Computed values

Formula; Space group; Case; Theory; Remark; Result
As1 Ga1; -; Ir at the Ga position, net spin 2 μB at charge 0 and 3 μB at charge -1; r2SCAN + one-dimensional multiphonon theory with HSE06 coupling; "the spin is unsure; the carrier changes its orbital on the way; other routes probably dominate; such values missed their lab check badly, and real capture can be far faster"; direct multiphonon electron capture cross-section at 300 K, charge state 0 2e-16 cm²
β-Ga2O3; C2/m; N on O's site next to interstitial H, on the O site with 3 Ga neighbours at a mean 1.91 Å, net spin 1 μB at charge +3 and 0 μB at charge +2, in a metastable form at charge +2; HSE06 + one-dimensional multiphonon theory; "the pair isn't bound at some charges; the host also self-traps holes; the repulsion is overstated; such values missed their lab check badly, and real capture can be far faster"; "direct MPE hole capture cross section at 300 K (initial charge +2) 4.7e-24 cm²; direct MPE hole capture cross section at 450 K (initial charge +2) 6.4e-23 cm²; hole capture coefficient Cp at 300 K by direct multiphonon capture, initial charge state +2 2.8e-17 cm³/s; activation energy of the hole capture cross section near 300 K for charge state +2 0.18 eV"
O1 Zn1; -; vacancy-Na pair (V_O–Na_Zn), net spin 0 μB at charge +1 and 1 μB at charge 0; DD-r2SCAN + one-dimensional multiphonon theory with HSE06 coupling; "one charge is never the lowest (negative U); from an extrapolated curve; other routes probably dominate; near or past the s-wave limit, so it only shows fast capture; such values missed their lab check badly, and real capture can be far faster"; direct multiphonon electron capture cross-section at 300 K, charge state +1 2.6e-13 cm²
Mg1 O1; -; interstitial H atom, net spin 0 μB at charge +1 and 1 μB at charge 0; DD-r2SCAN + one-dimensional multiphonon theory with HSE06 coupling; "one charge is never the lowest (negative U); one vibration describes it poorly; from an extrapolated curve; other routes probably dominate; such values missed their lab check badly, and real capture can be far faster"; direct multiphonon electron capture cross-section at 300 K, charge state +1 2.8e-15 cm²
ZrSiO4; I41/amd; vacancy of Si, net spin 1 μB at charge -1 and 0 μB at charge -2, in a metastable form at charge -2; HISS + one-dimensional multiphonon theory with HSE06 coupling; "one charge is never the lowest (negative U); one vibration describes it poorly; the repulsion is overstated; depends on where the coupling is taken; such values missed their lab check badly, and real capture can be far faster"; direct multiphonon electron capture cross-section at 300 K, charge state -1 1.3e-20 cm²
zinc-blende ZnS; -; N at the S position, net spin 1 μB at charge 0 and 0 μB at charge -1; HSE06 + one-dimensional multiphonon theory; "one vibration describes it poorly; from an extrapolated curve; near or past the s-wave limit, so it only shows fast capture; such values missed their lab check badly, and real capture can be far faster"; "direct MPE hole capture cross section at 300 K (initial charge -1) 3.5e-13 cm²; direct MPE hole capture cross section at 150 K (initial charge -1) 3.8e-13 cm²; direct MPE hole capture cross section at 450 K (initial charge -1) 3e-13 cm²; hole capture coefficient Cp at 300 K by direct multiphonon capture, initial charge state -1 4e-06 cm³/s; activation energy of the hole capture cross section near 300 K for charge state -1 -0.01 eV"
Al1 N1; -; vacancy-Si pair (V_Al–Si_Al), net spin 2 μB at charge 0 and 1 μB at charge -1; r2SCAN + one-dimensional multiphonon theory with HSE06 coupling; "from an extrapolated curve; other routes probably dominate; such values missed their lab check badly, and real capture can be far faster"; direct MPE hole capture cross section at 300 K (initial charge -1) 1.1e-17 cm²
rutile TiO2; -; F at the O position, net spin 0 μB at charge +1 and 1 μB at charge 0; HISS + one-dimensional multiphonon theory with HSE06 coupling; "depends on the cell's size; from an extrapolated curve; other routes probably dominate; such values missed their lab check badly, and real capture can be far faster"; direct multiphonon electron capture cross-section at 300 K, charge state +1 4.3e-16 cm²
4H-SiC; -; vacancy-Ti pair (V_Si–Ti_Si), on the hexagonal site of Si and the quasi-cubic site of Si, net spin 3 μB at charge -1 and 2 μB at charge -2; DD-r2SCAN + one-dimensional multiphonon theory with HSE06 coupling; "the same atoms are lower as another defect; the spin is unsure; the carrier moves to other atoms on the way, and a lower barrier may exist; from an extrapolated curve; other routes probably dominate; such values missed their lab check badly, and real capture can be far faster"; direct multiphonon electron capture cross-section at 300 K, charge state -1 5.2e-23 cm²
Si; -; F-Pt pair (F_i–Pt_Si), net spin 1 μB at charge 0 and 0 μB at charge -1, in a metastable form at charge 0; HISS + one-dimensional multiphonon theory with HSE06 coupling; "from an extrapolated curve; other routes probably dominate; such values missed their lab check badly, and real capture can be far faster"; "direct multiphonon electron capture cross-section at 300 K, charge state 0 1.7e-22 cm²; direct MPE hole capture cross section at 300 K (initial charge -1) 6.5e-20 cm²"
monoclinic HfO2; -; Sn-C pair (Sn_Hf–C_O), on the O site with 3 Hf neighbours at a mean 2.08 Å, net spin 0 μB at charge +2 and 1 μB at charge +1, in a metastable form at charge +1; HSE06 + one-dimensional multiphonon theory; "it has rearranged away from the named sites; one charge is never the lowest (negative U); from an extrapolated curve; near or past the s-wave limit, so it only shows fast capture; such values missed their lab check badly, and real capture can be far faster"; "direct multiphonon electron capture cross-section at 300 K, charge state +2 5.2e-13 cm²; direct multiphonon electron capture cross-section at 150 K, charge state +2 1.1e-12 cm²; direct multiphonon electron capture cross-section at 450 K, charge state +2 3.3e-13 cm²; Cn (300 K, direct multiphonon capture, defect charge q = +2 before capture) 4.9e-06 cm³/s; activation energy of the electron capture cross-section near 300 K, charge state +2 -0.03 eV"
hexagonal La2O3; P-3m1; Sb on La's site, net spin 0 μB at charge +2 and 1 μB at charge +1, in a metastable form at charge +1; HSE06 + one-dimensional multiphonon theory; "one charge is never the lowest (negative U); one vibration describes it poorly; from an extrapolated curve; other routes probably dominate; depends on where the coupling is taken; such values missed their lab check badly, and real capture can be far faster"; "direct multiphonon electron capture cross-section at 300 K, charge state +2 3.5e-15 cm²; direct multiphonon electron capture cross-section at 150 K, charge state +2 5.8e-15 cm²; direct multiphonon electron capture cross-section at 450 K, charge state +2 2.7e-15 cm²; Cn (300 K, direct multiphonon capture, defect charge q = +2 before capture) 4e-08 cm³/s; activation energy of the electron capture cross-section near 300 K, charge state +2 -0.02 eV"